First-principles data

## Cu2GaAlTe4 (I-42m)
r²SCAN results
E_f: -0.38 eV atom⁻¹

## K2NaZn3P3 (P-6m2)
r²SCAN results
net spin moment: 0.00 Bohr magnetons per atom

## tetragonal molybdenum monoboride
derived from r²SCAN and from Eliashberg theory (on PBEsol's linear response) results
thermodynamic critical field Hc at 0 K: 5 mT

## NaCdP (Pnma)
HSE results
calculated band gap: 0.86 eV

## Th2GeON (I-4m2)
r²SCAN results
mean atomic volume: 20.5 Å3/atom

## NaAs (P212121)
an independent-particle absorption spectrum (r²SCAN, shifted to HSE06's gap) results
remark: by direct transitions alone, 0.09 eV above the indirect gap
E(α = 1 μm⁻¹): 1.23 eV

## YB3O6 (Ibam)
r²SCAN results
static dielectric constant ε0: 8.2

## CuI (P4/nmm), temperature: 300, bands: hse06, doping: 19
Boltzmann transport with scattering in proportion to the density of states (r²SCAN's bands fitted to HSE06's, with spin-orbit coupling) results
Seebeck coefficient α at 300 K for 10¹⁹ cm⁻³ electron doping with relaxation time τ ∝ 1/DOS: -91 μV/K
p-type Seebeck coefficient S (10¹⁹ cm⁻³, 300 K, DOS-proportional scattering): 142 μV/K

## SrGa2Al2 (I4/mmm)
r²SCAN+rVV10 results
net spin moment: 0.00 Bohr magnetons per atom

## TlInS (P31m)
vdW-DF3-opt2 results
density ρ: 7.06 g/cm³
signed distance to the hull of all other phases (positive above): 28 meV per atom
total DOS at the Fermi energy: 0.05 per eV per atom

## LaAgSiS4 (Ama2)
r²SCAN+rVV10 results
mean atomic volume: 22.2 Å3/atom

## Na3TcO2N2 (C2)
r²SCAN+rVV10 results
mean atomic volume: 15.7 Å3/atom